| compound | space group | functional | formation energy from the elements [eV atom⁻¹] |
|---|---|---|---|
| Cs4 Cu1 K1 O2 Te1 | No. 123 | HSE | -1.1 |
| Ta7Mo intermetallic | No. 12 | PET-OMat-S (machine-learned potential) | 0.0 |
| ordered CsCaP0.5As0.5 | No. 99 | GGA-PBEsol | -0.8 |
| Ga5 N1 Sb4 | No. 44 | r²SCAN | -0.1 |